Computed values

## C₁₈H₁₆O₄S₂ (space group P-1)
hybrid DFT (HSE06) results
computed energy band gap: 1.63 eV

## Pu₂CeRb₃O₉ (space group Cm)
r2SCAN+U results
energy above hull (E_hull): 58 meV atom⁻¹
ρ_calc: 6.85 g/cc

## Sc₃MnRb₃Te₈ (space group R-3m)
r2SCAN+rVV10 results
electric field gradient V_zz at Rb: -5.27 ×10²¹ V/m²
electric field gradient asymmetry η at the rubidium nucleus: 0.32
abs(C_Q) for Rb: 17.0 MHz
Rb NQR frequency ν_NQR (highest line): 8.65 MHz
electric field gradient V_zz at Mn: -0.45 ×10²¹ V/m²
electric field gradient asymmetry η at the manganese nucleus: 0.00

## CuHo₂Ge₄O₁₂ (space group P-1)
r2SCAN+U results
electric field gradient V_zz at Cu: -15.2 ×10²¹ V/m²
electric field gradient asymmetry η at the copper nucleus: 0.02
abs(C_Q) for Cu: 80.8 MHz
Cu NQR frequency ν_NQR (highest line): 40.4 MHz